DFT results

Compound	Space group	System	Theory	ΔE_ads of undissociated CO2 at the r²SCAN level [eV]
(0 1 0)-oriented MgRuSn2 surface	Cmcm, #63	-	r²SCAN	-1.08
Pr2MgIr2	Immm	(001) surface	r²SCAN	-2.82
(1 1 2)-oriented LaZn2Al2 surface	I4/mmm, #139	-	r²SCAN	-1.23
Zr2GaN	P63/mmc	(10-10) surface	r²SCAN	-2.29
CaMg2Ni9	R-3m	(02-21) surface	r²SCAN	-2.01